{"compound": "Ti3Pd4Sb4", "space_group": "P-43m, no. 215", "method": "DFT-PBE", "magnetization M [μB/atom]": 0.00}
{"compound": "CsAcPo2", "space_group": "R3m, no. 160", "method": "HSEsol", "magnetization M [μB/atom]": 0.00}